[r2SCAN+rVV10 with HSE06 band edges] Ga4Sb3As [I-42m], As on Ga's site (remark: further charges may be stable): zero-phonon energy for electron capture at a centre of charge +1 = 0.47 eV, structural relaxation energy after a defect of charge +1 captures an electron = 0.10 eV, mean phonon energy ħω for electron capture at q = +1 = 20 meV, lower bound on the Huang–Rhys factor S for electron capture in charge state +1 = 5.2, classical barrier for nonradiative electron capture in the +1 charge state = 0.32 eV, peak emission energy Eem for electron capture at charge +1 (if radiative) = 0.36 eV
[r2SCAN+rVV10 with HSE06 band edges] BaAgAs [P6_3/mmc, No. 194], point defect Ni_Ag, in the growth that favours it most: formation energy for EF in the middle of the band gap = 0.34 eV
[r2SCAN] B-type terbium disilicate, (01-1) surface, terminated by O over TbO2: surface formation energy = 1.24 J/m^2
[r2SCAN] BaVO2(AsO4) [P21/c], (011) surface, ending in O over O and BaAs: surface formation energy = 0.59 J/m^2
[r2SCAN+U] FeO [C2/c]: ΔEf = -1.43 eV per atom [measured: FeO (Fm-3m): formation enthalpy = -271.9 kJ/mol (298 K)]
[r2SCAN with HSE06 band edges] tricalcium tungstate [R-3, No. 148], point defect V_O, site 18f at 0.03 0.19 0.4 (remark: further charges may be stable): (+1/+2) charge transition level above the VBM = 3.36 eV, (+1/+2) charge transition level below the CBM = 1.52 eV, (0/+1) charge transition level above the VBM = 4.11 eV, (0/+1) charge transition level below the CBM = 0.76 eV
[r2SCAN] CuAl0.1Sc0.9O2 [P6_3/mmc, No. 194], chemically disordered alloy: mean nearest-neighbour Al–O distance = 1.95 Å, mean nearest-neighbour Sc–O distance = 2.11 Å
[r2SCAN+rVV10 with HSE06 band edges] Zn3BeTe4 [P-43m, No. 215], point defect F_Te, in the growth that favours it most: formation energy at the VBM for charge state +1 = 1.63 eV, formation energy at the VBM for charge state 0 = 3.31 eV, formation energy at the VBM for charge state -1 = 4.12 eV, formation energy at the VBM for charge state -2 = 6.19 eV, formation energy at the VBM for charge state -3 = 8.74 eV